Formula; Symmetry; Theory; Remark; Result
Al5GaP3As3; P3m1; HSE06; -; theoretical E_gap 2.16 eV
W2TaN3; R32; PET-OMAD-S (machine-learned potential); -; volume 10.3 A^3/atom
cubic cesium hafnium bromide; -; optB88-vdW; -; volume 35.4 A^3/atom
Sn3AlCa2Ge4; Cm; PET-MAD-S 1.6 (machine-learned potential); doubtful: it relaxed to a cell whose proportions differ from the given one's by over 8%; volume 25.3 A^3/atom
zirconium disulfide; P63mc; LDA; -; volume 21.6 A^3/atom
YLaRbKTe2S2; P2/m; HISS; -; "hole eff. mass (directional harmonic avg.) 0.427 m0; isotropic shear modulus μ (Hill approximation) 20.79 GPa; modulus of elasticity (Hill average) 51.45 GPa; highest phonon frequency at q = 0 for the cell used in the calculation 230.5 cm^-1; Poisson's ratio (Hill) 0.237; longitudinal acoustic velocity (polycrystalline average) 3.830 km/s"
TiLi2MgSe4; I-4; r2SCAN; -; conduction-band effective mass 2.01 m0
HgMg6Se3Te4; R3m; HISS; -; volume 30.5 A^3/atom